{"formula": "Mg2ScAg", "sg": "#99", "case": "fixed Mg2ScCu cell", "xc": "r²SCAN", "density of states within about 0.2 eV of the Fermi level [states/eV per atom]": 0.514, "mean Fermi velocity [10⁵ m/s]": 6.138, "Drude plasma energy (mean over directions) [eV]": 5.612, "Drude plasma energy (in the basal plane) [eV]": 5.684, "Drude plasma energy (along c) [eV]": 5.465, "resistivity times mean free path, ρλ (mean over directions) [10⁻¹⁶ Ω m²]": 11.53}